Crystal & System & Theory & Remark & Result \\
\hline
amorphous SiO$_{2}$ surface with an OH density of 4.1 nm⁻² & reaction O-H* + SiCl4 → O-SiCl3* + HCl (first ligand exchange), lateral cell area of 1.45 nm² & rev-vdW-DF2//r2SCAN+rVV10 & r2SCAN+rVV10 missed its lab check on barriers; one patch of a glass that a learned potential made & activation energy from the adsorbed state 1.14 eV; transition-state energy relative to the separated reactants 0.58 eV; E$_{a}$,rev (from adsorbed products) 1.15 eV; maximum uphill energy along the full pathway through desorption, from any state to any later one 1.14 eV \\
bare W(110) & reaction [C4H10O3P]H* + Hf(OtBu)4 → [C4H10O3P]Hf(OtBu)3* + tBuOH (Hf(OtBu)4 = tetrakis(tert-butoxo)hafnium) at a full inhibitor layer of butylphosphonic acid (bound by BuPO3H2 → PC4H10O3* + ½ H2; 5.4 per nm²), less one molecule per cell,, 1.48 nm² cell & r2SCAN+rVV10 & not checked against measurements; a product has no bond to the surface, and might desorb; the reference layer relaxed to a lower form & reaction energy with the products still adsorbed, referenced to the separated reactants -0.45 eV; net reaction energy with reactants and products at infinite separation 0.25 eV \\
NiSi$_{2}$ (112) & fluorite structure, unreconstructed, vicinal to (111), terraces terminated by a complete Si-Ni-Si trilayer, second most stable edge termination in PBEsol at mid-range chemical potentials, lowest-coordinated atom 5-fold Si, Si excess of 1 per period relative to bulk plus terraces & GGA-PBEsol & not checked against measurements & γ$_{surf}$ (chemical potentials midway between the pure elements' limits) 1.58 J m-2 \\
Al(C$_{2}$H$_{5}$)$_{3}$Cl adsorbed on θ-CuAl$_{2}$(001) with Al termination & - & rev-vdW-DF2 & - & d$_{min}$(Cl–Al), adsorbate Cl to surface Al 2.34 Å; longest intra-adsorbate Al-C bond length 2.04 Å; length of the longest C-C bond within the adsorbed species 1.54 Å; Al-Cl bond length of the adsorbed species 2.41 Å \\
initially bare Al(111), after adsorbing 10.9 O per nm² & reaction H2O(g) → O(surface) + H2(g), 0.83 nm² cell & r2SCAN+rVV10 & this method missed its lab check & mean differential reaction energy over the range from zero to this coverage -2.50 eV \\
N$_{2}$H$_{4}$* + I* → NH$_{2}$NH* + HI* on TiN(100) (N/Ti termination) & - & rev-vdW-DF2 & this method missed its lab check; a lower minimum lies just before the saddle; the top lies below the separated reactants or products & energy barrier measured from the isolated adsorbed reactants 1.60 eV \\
gas-phase reaction Mo(OEt)6 → Mo(OH)(OEt)5 + C2H4 & - & ωB97M-V//PBE0-D3(BJ) & not checked against measurements & enthalpy of activation at 298 K (one step) 250.8 kJ mol⁻¹; activation Gibbs energy ΔG‡ at 298 K and 1 bar for a single step 248 kJ mol⁻¹; activation Gibbs energy ΔG‡ at 500 K and 1 bar for a single step 247 kJ mol⁻¹; activation Gibbs energy ΔG‡ at 700 K and 1 bar for a single step 245 kJ mol⁻¹ \\
wurtzite GaN & N–N defect pair (N$_{i}$–N$_{i}$), charge 0, atom: Ga with 5 N at 1.98 to 2.04 Å, 2.0 Å from the defect & r2SCAN ΔSCF & such values missed their lab check, which had only other elements & Ga 2p BE shift vs. pristine crystal -0.27 eV; Ga 2p initial-state CLS vs. defect-free bulk -0.29 eV; core-hole screening component of the gallium 2p XPS chemical shift vs. the defect-free crystal 0.02 eV \\